monoclinic Mo5C2 [C2/c] was studied in r²SCAN, where its bulk modulus B equals 298 GPa.
Within r²SCAN, hexagonal ZrNbN2 [P63/mmc] is found to have a bulk modulus B of 292 GPa.
Within r²SCAN, LiNiFeO4 [P-1] is found to have a bulk modulus B of 131 GPa.
Within r²SCAN, SrRh2Ga3 [P6/mmm] is found to have a bulk modulus B of 109 GPa.
orthorhombic CsSc(SeO3)2 [Pnma] was studied in r2SCAN+rVV10, where its bulk modulus B equals 36 GPa.
τ-boride Hf2Ni21B6 was studied in r²SCAN, where its bulk modulus B equals 246 GPa.
Mg4Ag3Tl [P4/mmm] was studied in r²SCAN, where its bulk modulus B equals 57 GPa.
HfVGa [Imma] was studied in r2SCAN+rVV10, where its bulk modulus B equals 125 GPa.
Within r²SCAN, cubic ordered HgSe0.875S0.125 [F-43m] is found to have a bulk modulus B of 49 GPa.
Within r²SCAN, tetragonal CaCu2Si2 [I4/mmm] is found to have a bulk modulus B of 101 GPa. Experimentally, it has a bulk modulus of 93 GPa.
Within r²SCAN, Lu8CrGe3O20 [P1] is found to have a bulk modulus B of 89 GPa.
Within r²SCAN, tetragonal MgBeSe2 [I-42d] is found to have a bulk modulus B of 63 GPa.